First-principles data

Q: What does DFT-PBEsol give for Ag located at the Σ5 (001) twist grain boundary of fcc Ir (1 solute atom per 0.74 nm²) (remark: the same calculation in r2SCAN missed its lab check)?
A: The E_seg,min (from a bulk Ir substitutional site, negative if bound) is -0.85 eV.